Computed values

Formula	Space group	measured	Theory	Result
BaCdSb₂	P4/nmm	BaCdSb2 (SrZnBi2 type, I4/mmm): density = 6.56 g/cm³ (single crystal, X-ray density, X-ray diffraction)	r²SCAN+rVV10	density 6.45 g/cm³; energy above competing phases 11 meV/atom; cohesive energy 3.05 eV/atom; states at Fermi level 0.13 per eV per atom
Y3TcRuSi3	Cmc21	-	DFT (r2SCAN)	density 5.86 g/cm³; energy above competing phases 2 meV/atom; cohesive energy 5.70 eV/atom; states at Fermi level 0.50 per eV per atom
BaPtGa	P2₁3	-	DFT (r2SCAN)	density 8.23 g/cm³; energy above competing phases -93 meV/atom; cohesive energy 4.44 eV/atom; states at Fermi level 0.62 per eV per atom
Yb₇Au₃	P6₃mc	-	DFT (r2SCAN)	density 10.52 g/cm³; energy above competing phases 0 meV/atom; cohesive energy 3.10 eV/atom; states at Fermi level 0.84 per eV per atom
MgGaF3	R3m	-	DFT (r2SCAN)	density 3.89 g/cm³; energy above competing phases 191 meV/atom; cohesive energy 4.32 eV/atom
NaCd(SCN)3	P63/m	-	DFT (r2SCAN)	density 1.74 g/cm³; energy above competing phases 268 meV/atom; cohesive energy 4.46 eV/atom
Bi2SnSe4	R-3m	-	r²SCAN+rVV10	density 7.11 g/cm³; energy above competing phases 10 meV/atom; cohesive energy 3.21 eV/atom
TlTiSbO₆	P312	-	DFT (r2SCAN)	density 7.07 g/cm³; energy above competing phases 31 meV/atom; cohesive energy 4.84 eV/atom
Cs2LiRhCl6	P-3m1	-	r²SCAN+rVV10	density 3.75 g/cm³; energy above competing phases -32 meV/atom; cohesive energy 3.51 eV/atom
CsBiBr₄	P4/nbm	-	r²SCAN+rVV10	density 5.33 g/cm³; energy above competing phases 151 meV/atom; cohesive energy 2.68 eV/atom
Hg3V2O8	P-1	-	r²SCAN+rVV10	density 7.83 g/cm³; cohesive energy 4.26 eV/atom
mercury(II) chromate (HgCrO₄)	C2/c	HgCrO4 (monoclinic): density = 6.06 g/cm³ (298 K)	r²SCAN+rVV10	density 6.49 g/cm³; cohesive energy 3.99 eV/atom
SnNb2O6	P-3	-	DFT (r2SCAN)	density 5.28 g/cm³; energy above competing phases 86 meV/atom; cohesive energy 6.19 eV/atom
Zr₃TaCN₃	P4/mmm	-	DFT (r2SCAN)	density 8.93 g/cm³; cohesive energy 7.46 eV/atom
La4PaRu2	C2/c	-	DFT (r2SCAN)	density 8.08 g/cm³; cohesive energy 5.32 eV/atom; states at Fermi level 0.859 per eV per atom
CdBrCl	P3m1	-	rev-vdW-DF2	density 4.68 g/cm³; energy above competing phases 6 meV/atom
GeIr₂Se₂S	Pc	-	r²SCAN+rVV10	density 10.11 g/cm³; energy above competing phases 37 meV/atom; cohesive energy 5.10 eV/atom
Li9Al4Sn5	P-3m1	-	DFT (r2SCAN)	density 3.65 g/cm³; energy above competing phases 112 meV/atom; cohesive energy 2.70 eV/atom; states at Fermi level 0.20 per eV per atom
LaBi₂O₄Cl	R3̄m	-	DFT (r2SCAN)	density 7.48 g/cm³; energy above competing phases 32 meV/atom; cohesive energy 4.77 eV/atom
Ruddlesden-Popper Ba₂ZrO₄	I4/mmm	-	r²SCAN+rVV10	density 6.08 g/cm³; energy above competing phases -8 meV/atom; cohesive energy 6.57 eV/atom
KLuTe₂	R3̄m	-	r²SCAN+rVV10	density 5.78 g/cm³; energy above competing phases -154 meV/atom; cohesive energy 4.20 eV/atom
LaPd₃Ga₂	P6/mmm	-	DFT (r2SCAN)	density 9.04 g/cm³; cohesive energy 4.49 eV/atom; states at Fermi level 0.458 per eV per atom
LiIn₂Ga	P4/mmm	-	DFT (r2SCAN)	density 6.16 g/cm³; cohesive energy 2.46 eV/atom; states at Fermi level 0.343 per eV per atom
Rb₂K₅ZnSn	P6̄m2	-	DFT (r2SCAN)	density 1.59 g/cm³; energy above competing phases 47 meV/atom; cohesive energy 1.23 eV/atom; states at Fermi level 0.60 per eV per atom